Simulation summary

| Crystal | Space group | Method | Result | experimental value |
|---|---|---|---|---|
| B2O6Pb3 | R-3c, No. 167 | HSE06 | computed band gap 4.02 eV | - |
| Cl3RhTe6 | R-3c, No. 167 | r2SCAN+rVV10 | CBM effective mass 0.96 m_e | - |
| PtNbNBr4 | P4 | r2SCAN+rVV10 | principal component of the electric field gradient at the bromine nucleus 43.43 10²¹ V/m²; ηQ(Br) 0.40; ⁷⁹Br NQR frequency 166.3 MHz; ⁷⁹Br quadrupolar coupling constant CQ 324.1 MHz | - |
| F2Pb | P6_3mc, No. 186 | r²SCAN | εs 29.4 | F2Pb (phase not stated): static permittivity 26.3 (298 K) |
| HfNBr | Pmmn | derived from a calculation of effective masses (r2SCAN on HSE06+D3's structure, without spin-orbit coupling) | r2SCAN mean in-plane electron effective mass me* 0.35 m_e | - |
| Bi4Cs2Hg3Pb | P4mm, No. 99 | r2SCAN+rVV10 | spectral bandwidth of optical hyperbolicity 0.85 eV; CIELAB chroma 4; lightness L* 69; CIELAB red–green component 4; b* color value (+ yellow, − blue) 1; lowest principal plasma energy 0.63 eV | - |
| Li4CaN2 | I41/amd | r²SCAN | average volume per atom 12.7 A^3/atom | - |
| F8Hg3O2Ta2 | P1, No. 1 | r2SCAN+rVV10 | E_form -2.65 eV/atom | - |
| Al2As2MgSe4 | P-3m1, No. 164 | HSE06 | computed band gap 1.17 eV | - |
| Al2O3 | Cmc21 | HSE06 | computed minimum direct band gap 6.05 eV; calculated density 2.57 g/cm^3; ΔE vs. competing phases 71 meV atom⁻¹ | Al2O3 (hR10, R-3c): band gap 8.7 eV (ceramic, >99% purity); Al2O3 (hexagonal-rhombohedral, R-3c): density 3.99 g/cm³ (ceramic) |
| CaCl6EuSn | P312, No. 149 | r2SCAN+rVV10 | calculated density 3.30 g/cm^3; E_coh per atom 3.98 eV/atom | - |
| AgH3Sr | Pm-3m, No. 221 | r²SCAN | calculated density 5.27 g/cm^3; ΔE vs. competing phases 111 meV atom⁻¹; E_coh per atom 2.62 eV/atom; electronic DOS g(EF) 0.04 per eV per atom | - |